{"compound": "orthorhombic Ti₃W intermetallic", "space_group": "Cmcm, no. 63", "system": "neutral vacancy on the W sublattice, 32 atoms per supercell", "method": "DFT-r2SCAN", "remark": "doubtful: a label or description may not fit the structure that was computed", "average nearest-neighbor outward relaxation at the defect site [Å]": -0.042}
{"compound": "SrMgSe2", "space_group": "R-3m", "system": "(11-20) surface, 10.3 Å film", "method": "DFT-PBEsol", "ionisation energy [eV]": 4.25}
{"compound": "rhombohedral ZrBrCl", "space_group": "R3m, no. 160", "system": "ultrathin sheet, 2L", "method": "DFT (LDA)", "electron effective mass [m₀]": 0.79}
{"compound": "SrYPb6", "space_group": "Fm-3m", "system": "neutral Sr-on-Y antisite, 32-atom cell", "method": "LAK", "density of electronic states g(E) within roughly 0.4 eV on either side of the Fermi level [states/eV per atom]": 0.398}